crystal  system  theory  remark  energy relative to 0.875 perovskite CaTiO3 + 0.125 perovskite PbTiO3 [meV per formula unit]
8-formula-unit CaTiO3 perovskite supercell with 1 Pb substituted for Ca  no external stress  HSE06 on r2SCAN+rVV10 geometries  not checked against measurements; the perovskite cell's tilts and polarity may come from its cation order  54.2